First-principles data

## amorphous InGaZnO4 of low density (4.75 g/cm³), In atom (neighbours O at 2.05, 2.07, 2.10, 2.21 and 2.23 Å; nearest metal Ga at 2.91 Å; 3.51 Å from the defect) at interstitial H (charge 0; as H on metal; nearest metals Zn at 1.6 Å, In at 2.1 Å, Zn at 3.2 Å, In at 3.5 Å and Ga at 3.6 Å)
HSE06 on r²SCAN geometries results
remark: a learned potential made the glass; the structure isn't a minimum in HSE06; this form is never the stable one in HSE06
net s spin on the atom (in its PAW sphere): -0.001 electrons
net p spin on the atom (in its PAW sphere): -0.002 electrons
net d spin on the atom (in its PAW sphere): 0.000 electrons